First-principles data

Compound, Case, Method, Remark, Result
the gas-phase ligand exchange CoCl2 + AlI3 → CoClI + AlClI2, -, collision theory for hard spheres 5 Å across, "not checked against measurements; no saddle was found, and the real rate may be far lower; the pair may be trapped as a complex", "log10 of an upper bound on the rate constant in cm³ molecule⁻¹ s⁻¹ (100 °C, high-pressure limit) -9.7; log10 of an upper bound on the rate constant in cm³ molecule⁻¹ s⁻¹ (200 °C, high-pressure limit) -9.6; log10 of an upper bound on the rate constant in cm³ molecule⁻¹ s⁻¹ (300 °C, high-pressure limit) -9.6; log10 of an upper bound on the rate constant in cm³ molecule⁻¹ s⁻¹ (400 °C, high-pressure limit) -9.5"
metathesis reaction VOCl3 + AlI3 → VOCl2I + AlClI2 in the gas phase, -, collision-limit rate theory on PW6B95-D3(BJ)//ωB97X-D3(BJ), "not checked against measurements; no saddle was found, and the real rate may be far lower", "log10 of an upper bound on the rate constant in cm³ molecule⁻¹ s⁻¹ (100 °C, high-pressure limit) -9.7; log10 of an upper bound on the rate constant in cm³ molecule⁻¹ s⁻¹ (200 °C, high-pressure limit) -9.7; log10 of an upper bound on the rate constant in cm³ molecule⁻¹ s⁻¹ (300 °C, high-pressure limit) -9.6; log10 of an upper bound on the rate constant in cm³ molecule⁻¹ s⁻¹ (400 °C, high-pressure limit) -9.6"
protonolysis reaction Nb(NH2)3F2(g) + NH3(g) → Nb(NH2)4F(g) + HF(g), -, collision-limit rate theory on ωB97M-V//ωB97X-D3(BJ), "this method missed its lab check on rates; no saddle was found, and the real rate may be far lower", "log10 of an upper bound on the rate constant in cm³ molecule⁻¹ s⁻¹ (100 °C, high-pressure limit) -23.8; log10 of an upper bound on the rate constant in cm³ molecule⁻¹ s⁻¹ (200 °C, high-pressure limit) -20.8; log10 of an upper bound on the rate constant in cm³ molecule⁻¹ s⁻¹ (300 °C, high-pressure limit) -18.7; log10 of an upper bound on the rate constant in cm³ molecule⁻¹ s⁻¹ (400 °C, high-pressure limit) -17.3"
protonolysis reaction Sc(OH)Br2(g) + H2O(g) → Sc(OH)2Br(g) + HBr(g), -, collision-limit rate theory on ωB97M-V//ωB97X-D3(BJ), "this method missed its lab check on rates; no saddle was found, and the real rate may be far lower; the pair may be trapped as a complex", "log10 of an upper bound on the rate constant in cm³ molecule⁻¹ s⁻¹ (100 °C, high-pressure limit) -14.0; log10 of an upper bound on the rate constant in cm³ molecule⁻¹ s⁻¹ (200 °C, high-pressure limit) -12.9; log10 of an upper bound on the rate constant in cm³ molecule⁻¹ s⁻¹ (300 °C, high-pressure limit) -12.1; log10 of an upper bound on the rate constant in cm³ molecule⁻¹ s⁻¹ (400 °C, high-pressure limit) -11.6"
gas-phase ligand exchange ScCp2Cl + Zn(C2H5)2 → Sc(C2H5)Cp2 + Zn(C2H5)Cl, -, collision-limit rate theory on ωB97M-V//ωB97X-D3(BJ), "not checked against measurements; no saddle was found, and the real rate may be far lower", "log10 of an upper bound on the rate constant in cm³ molecule⁻¹ s⁻¹ (100 °C, high-pressure limit) -18.7; log10 of an upper bound on the rate constant in cm³ molecule⁻¹ s⁻¹ (200 °C, high-pressure limit) -16.9; log10 of an upper bound on the rate constant in cm³ molecule⁻¹ s⁻¹ (300 °C, high-pressure limit) -15.7; log10 of an upper bound on the rate constant in cm³ molecule⁻¹ s⁻¹ (400 °C, high-pressure limit) -14.9"
metathesis reaction HfH2(CH3O)2 + BH3 → HfH3(CH3O) + BH2OCH3 in the gas phase, -, collision-limit rate theory on PW6B95-D3(BJ)//ωB97X-D3(BJ), "not checked against measurements; no saddle was found, and the real rate may be far lower; the pair may be trapped as a complex", "log10 of an upper bound on the rate constant in cm³ molecule⁻¹ s⁻¹ (100 °C, high-pressure limit) -16.3; log10 of an upper bound on the rate constant in cm³ molecule⁻¹ s⁻¹ (200 °C, high-pressure limit) -14.7; log10 of an upper bound on the rate constant in cm³ molecule⁻¹ s⁻¹ (300 °C, high-pressure limit) -13.7; log10 of an upper bound on the rate constant in cm³ molecule⁻¹ s⁻¹ (400 °C, high-pressure limit) -13.0"
the gas-phase ligand exchange YCl3 + Al(N(CH3)2)3 → Y(N(CH3)2)Cl2 + Al(N(CH3)2)2Cl, -, collision-limit rate theory on r2SCAN-D4//ωB97X-D3(BJ), "not checked against measurements; no saddle was found, and the real rate may be far lower; the pair may be trapped as a complex", "log10 of an upper bound on the rate constant in cm³ molecule⁻¹ s⁻¹ (100 °C, high-pressure limit) -11.6; log10 of an upper bound on the rate constant in cm³ molecule⁻¹ s⁻¹ (200 °C, high-pressure limit) -10.9; log10 of an upper bound on the rate constant in cm³ molecule⁻¹ s⁻¹ (300 °C, high-pressure limit) -10.5; log10 of an upper bound on the rate constant in cm³ molecule⁻¹ s⁻¹ (400 °C, high-pressure limit) -10.2"
vapor-phase oxidative addition (OA) step Mo(C6H6)(CO)2 + SiH2Cl2 → MoH(SiHCl2)(C6H6)(CO)2, -, collision theory for hard spheres 5 Å across, "not checked against measurements; no saddle was found, and the real rate may be far lower; may be far slower at low pressure", "log10 of an upper bound on the rate constant in cm³ molecule⁻¹ s⁻¹ (100 °C, high-pressure limit) -9.6; log10 of an upper bound on the rate constant in cm³ molecule⁻¹ s⁻¹ (200 °C, high-pressure limit) -9.5; log10 of an upper bound on the rate constant in cm³ molecule⁻¹ s⁻¹ (300 °C, high-pressure limit) -9.5; log10 of an upper bound on the rate constant in cm³ molecule⁻¹ s⁻¹ (400 °C, high-pressure limit) -9.5"
the gas-phase ligand exchange RhCl3 + Ga(CH3)3 → Rh(CH3)Cl2 + Ga(CH3)2Cl, -, collision theory for hard spheres 5 Å across, "not checked against measurements; no saddle was found, and the real rate may be far lower; one step's saddle wasn't found in DFT; needs a change of spin, so may be far slower; the pair may be trapped as a complex", "log10 of an upper bound on the rate constant in cm³ molecule⁻¹ s⁻¹ (100 °C, triplet path, high-pressure limit) -9.6; log10 of an upper bound on the rate constant in cm³ molecule⁻¹ s⁻¹ (200 °C, triplet path, high-pressure limit) -9.5; log10 of an upper bound on the rate constant in cm³ molecule⁻¹ s⁻¹ (300 °C, triplet path, high-pressure limit) -9.5; log10 of an upper bound on the rate constant in cm³ molecule⁻¹ s⁻¹ (400 °C, triplet path, high-pressure limit) -9.5"
metathesis reaction HfI4 + Ga(CH3)3 → Hf(CH3)I3 + Ga(CH3)2I in the gas phase, -, collision-limit rate theory on PBE0-D3(BJ)//ωB97X-D3(BJ), "not checked against measurements; no saddle was found, and the real rate may be far lower", "log10 of an upper bound on the rate constant in cm³ molecule⁻¹ s⁻¹ (100 °C, high-pressure limit) -10.4; log10 of an upper bound on the rate constant in cm³ molecule⁻¹ s⁻¹ (200 °C, high-pressure limit) -10.0; log10 of an upper bound on the rate constant in cm³ molecule⁻¹ s⁻¹ (300 °C, high-pressure limit) -9.8; log10 of an upper bound on the rate constant in cm³ molecule⁻¹ s⁻¹ (400 °C, high-pressure limit) -9.7"
gas-phase protolysis Cu(acac)2 + H2O2 → Cu(acac)(OOH) + Hacac, "Hacac: acetylacetone (enol), acac: acetylacetonate", collision-limit rate theory on r2SCAN-D4//ωB97X-D3(BJ), "the same calculation in ωB97M-V missed its lab check on rates; no saddle was found, and the real rate may be far lower", "log10 of an upper bound on the rate constant in cm³ molecule⁻¹ s⁻¹ (100 °C, high-pressure limit) -17.3; log10 of an upper bound on the rate constant in cm³ molecule⁻¹ s⁻¹ (200 °C, high-pressure limit) -15.2; log10 of an upper bound on the rate constant in cm³ molecule⁻¹ s⁻¹ (300 °C, high-pressure limit) -13.8; log10 of an upper bound on the rate constant in cm³ molecule⁻¹ s⁻¹ (400 °C, high-pressure limit) -12.8"
metathesis reaction ScH2Cl + AlH3 → ScH3 + AlH2Cl in the gas phase, -, collision-limit rate theory on PW6B95-D3(BJ)//ωB97X-D3(BJ), "not checked against measurements; no saddle was found, and the real rate may be far lower; the pair may be trapped as a complex", "log10 of an upper bound on the rate constant in cm³ molecule⁻¹ s⁻¹ (100 °C, high-pressure limit) -19.3; log10 of an upper bound on the rate constant in cm³ molecule⁻¹ s⁻¹ (200 °C, high-pressure limit) -17.1; log10 of an upper bound on the rate constant in cm³ molecule⁻¹ s⁻¹ (300 °C, high-pressure limit) -15.7; log10 of an upper bound on the rate constant in cm³ molecule⁻¹ s⁻¹ (400 °C, high-pressure limit) -14.7"
vapor-phase oxidative addition (OA) step RhCl(PF3) + HBr → RhHBrCl(PF3), -, collision theory for hard spheres 5 Å across, "not checked against measurements; no saddle was found, and the real rate may be far lower; needs a change of spin, so may be far slower; another path, which needs no crossing of spins, may set the rate; may be far slower at low pressure", "log10 of an upper bound on the rate constant in cm³ molecule⁻¹ s⁻¹ (100 °C, singlet path, high-pressure limit) -9.5; log10 of an upper bound on the rate constant in cm³ molecule⁻¹ s⁻¹ (200 °C, singlet path, high-pressure limit) -9.5; log10 of an upper bound on the rate constant in cm³ molecule⁻¹ s⁻¹ (300 °C, singlet path, high-pressure limit) -9.5; log10 of an upper bound on the rate constant in cm³ molecule⁻¹ s⁻¹ (400 °C, singlet path, high-pressure limit) -9.4"
protonolysis reaction HfH3(CH3O)(g) + H2(g) → HfH4(g) + CH3OH(g), -, collision-limit rate theory on ωB97M-V//ωB97X-D3(BJ), "this method missed its lab check on rates; no saddle was found, and the real rate may be far lower", "log10 of an upper bound on the rate constant in cm³ molecule⁻¹ s⁻¹ (100 °C, high-pressure limit) -38.3; log10 of an upper bound on the rate constant in cm³ molecule⁻¹ s⁻¹ (200 °C, high-pressure limit) -31.9; log10 of an upper bound on the rate constant in cm³ molecule⁻¹ s⁻¹ (300 °C, high-pressure limit) -27.8; log10 of an upper bound on the rate constant in cm³ molecule⁻¹ s⁻¹ (400 °C, high-pressure limit) -24.8"
gas-phase abstraction SiH(N(CH3)2)3 + Br → Si(N(CH3)2)3 + HBr, -, collision-limit rate theory on PBE0-D3(BJ)//ωB97X-D3(BJ), "no saddle was found, and the real rate may be far lower", "log10 of an upper bound on the rate constant in cm³ molecule⁻¹ s⁻¹ (100 °C, high-pressure limit) -9.9; log10 of an upper bound on the rate constant in cm³ molecule⁻¹ s⁻¹ (200 °C, high-pressure limit) -9.6; log10 of an upper bound on the rate constant in cm³ molecule⁻¹ s⁻¹ (300 °C, high-pressure limit) -9.5; log10 of an upper bound on the rate constant in cm³ molecule⁻¹ s⁻¹ (400 °C, high-pressure limit) -9.4"
metathesis reaction Ti(CH3)3Br + Al(CH3)3 → Ti(CH3)4 + Al(CH3)2Br in the gas phase, -, collision-limit rate theory on PW6B95-D3(BJ)//ωB97X-D3(BJ), "not checked against measurements; no saddle was found, and the real rate may be far lower", "log10 of an upper bound on the rate constant in cm³ molecule⁻¹ s⁻¹ (100 °C, high-pressure limit) -14.2; log10 of an upper bound on the rate constant in cm³ molecule⁻¹ s⁻¹ (200 °C, high-pressure limit) -13.1; log10 of an upper bound on the rate constant in cm³ molecule⁻¹ s⁻¹ (300 °C, high-pressure limit) -12.5; log10 of an upper bound on the rate constant in cm³ molecule⁻¹ s⁻¹ (400 °C, high-pressure limit) -12.0"
metathesis reaction SnCl2 + In(CH3)3 → Sn(CH3)Cl + In(CH3)2Cl in the gas phase, -, collision-limit rate theory on ωB97M-V//ωB97X-D3(BJ), "not checked against measurements; no saddle was found, and the real rate may be far lower", "log10 of an upper bound on the rate constant in cm³ molecule⁻¹ s⁻¹ (100 °C, high-pressure limit) -9.7; log10 of an upper bound on the rate constant in cm³ molecule⁻¹ s⁻¹ (200 °C, high-pressure limit) -9.7; log10 of an upper bound on the rate constant in cm³ molecule⁻¹ s⁻¹ (300 °C, high-pressure limit) -9.6; log10 of an upper bound on the rate constant in cm³ molecule⁻¹ s⁻¹ (400 °C, high-pressure limit) -9.6"
the gas-phase abstraction Ru(CH2CHCHCH2)(PhEt) + Br → Ru(cyclo[C(CH2CH2)CHCHCHCHCH])(CH2CHCHCH2) + HBr, PhEt: ethylbenzene, collision-limit rate theory on r2SCAN-D4//ωB97X-D3(BJ), "not checked against measurements; no saddle was found, and the real rate may be far lower; the pair may be trapped as a complex", "log10 of an upper bound on the rate constant in cm³ molecule⁻¹ s⁻¹ (100 °C, high-pressure limit) -13.2; log10 of an upper bound on the rate constant in cm³ molecule⁻¹ s⁻¹ (200 °C, high-pressure limit) -12.0; log10 of an upper bound on the rate constant in cm³ molecule⁻¹ s⁻¹ (300 °C, high-pressure limit) -11.2; log10 of an upper bound on the rate constant in cm³ molecule⁻¹ s⁻¹ (400 °C, high-pressure limit) -10.6"
the gas-phase ligand exchange Ti(CH3)2Br2 + Al(CH3)3 → Ti(CH3)3Br + Al(CH3)2Br, -, collision-limit rate theory on CCSD(T)//ωB97X-D3(BJ), "not checked against measurements; no saddle was found, and the real rate may be far lower", "log10 of an upper bound on the rate constant in cm³ molecule⁻¹ s⁻¹ (100 °C, high-pressure limit) -12.1; log10 of an upper bound on the rate constant in cm³ molecule⁻¹ s⁻¹ (200 °C, high-pressure limit) -11.3; log10 of an upper bound on the rate constant in cm³ molecule⁻¹ s⁻¹ (300 °C, high-pressure limit) -10.8; log10 of an upper bound on the rate constant in cm³ molecule⁻¹ s⁻¹ (400 °C, high-pressure limit) -10.5"
protonolysis reaction Al(NH2)Cl2(g) + NH3(g) → Al(NH2)2Cl(g) + HCl(g), -, collision-limit rate theory on r2SCAN-D4//ωB97X-D3(BJ), "the same calculation in ωB97M-V missed its lab check on rates; no saddle was found, and the real rate may be far lower; the pair may be trapped as a complex", "log10 of an upper bound on the rate constant in cm³ molecule⁻¹ s⁻¹ (100 °C, high-pressure limit) -18.9; log10 of an upper bound on the rate constant in cm³ molecule⁻¹ s⁻¹ (200 °C, high-pressure limit) -16.8; log10 of an upper bound on the rate constant in cm³ molecule⁻¹ s⁻¹ (300 °C, high-pressure limit) -15.4; log10 of an upper bound on the rate constant in cm³ molecule⁻¹ s⁻¹ (400 °C, high-pressure limit) -14.4"
protonolysis reaction Al(CH3O)2Cl(g) + CH3OH(g) → Al(CH3O)3(g) + HCl(g), -, collision-limit rate theory on ωB97M-V//ωB97X-D3(BJ), "this method missed its lab check on rates; no saddle was found, and the real rate may be far lower", "log10 of an upper bound on the rate constant in cm³ molecule⁻¹ s⁻¹ (100 °C, high-pressure limit) -13.9; log10 of an upper bound on the rate constant in cm³ molecule⁻¹ s⁻¹ (200 °C, high-pressure limit) -13.2; log10 of an upper bound on the rate constant in cm³ molecule⁻¹ s⁻¹ (300 °C, high-pressure limit) -12.7; log10 of an upper bound on the rate constant in cm³ molecule⁻¹ s⁻¹ (400 °C, high-pressure limit) -12.4"
the gas-phase ligand exchange Ni(CH2CHCH2)Cp + Al(N(CH3)2)3 → Ni(N(CH3)2)Cp + Al(CH2CHCH2)(N(CH3)2)2, -, collision-limit rate theory on r2SCAN-D4//ωB97X-D3(BJ), "not checked against measurements; no saddle was found, and the real rate may be far lower; one step's saddle wasn't found in DFT; needs a change of spin, so may be far slower", "log10 of an upper bound on the rate constant in cm³ molecule⁻¹ s⁻¹ (100 °C, singlet path, high-pressure limit) -26.7; log10 of an upper bound on the rate constant in cm³ molecule⁻¹ s⁻¹ (200 °C, singlet path, high-pressure limit) -22.5; log10 of an upper bound on the rate constant in cm³ molecule⁻¹ s⁻¹ (300 °C, singlet path, high-pressure limit) -19.8; log10 of an upper bound on the rate constant in cm³ molecule⁻¹ s⁻¹ (400 °C, singlet path, high-pressure limit) -17.9"
metathesis reaction NbH3Cl2 + AlH3 → NbH4Cl + AlH2Cl in the gas phase, -, collision-limit rate theory on CCSD(T)//ωB97X-D3(BJ), "not checked against measurements; no saddle was found, and the real rate may be far lower; the pair may be trapped as a complex", "log10 of an upper bound on the rate constant in cm³ molecule⁻¹ s⁻¹ (100 °C, high-pressure limit) -15.8; log10 of an upper bound on the rate constant in cm³ molecule⁻¹ s⁻¹ (200 °C, high-pressure limit) -14.1; log10 of an upper bound on the rate constant in cm³ molecule⁻¹ s⁻¹ (300 °C, high-pressure limit) -13.0; log10 of an upper bound on the rate constant in cm³ molecule⁻¹ s⁻¹ (400 °C, high-pressure limit) -12.3"
Ir(Me-amd)(CO) + SiH2Cl2 → Ir(Me-amd)(SiH2Cl)Cl(CO) oxidative addition in the gas phase, "Me-amd: N,N'-dimethylacetamidinate", collision theory for hard spheres 5 Å across, "not checked against measurements; no saddle was found, and the real rate may be far lower; may be far slower at low pressure", "log10 of an upper bound on the rate constant in cm³ molecule⁻¹ s⁻¹ (100 °C, high-pressure limit) -9.6; log10 of an upper bound on the rate constant in cm³ molecule⁻¹ s⁻¹ (200 °C, high-pressure limit) -9.5; log10 of an upper bound on the rate constant in cm³ molecule⁻¹ s⁻¹ (300 °C, high-pressure limit) -9.5; log10 of an upper bound on the rate constant in cm³ molecule⁻¹ s⁻¹ (400 °C, high-pressure limit) -9.5"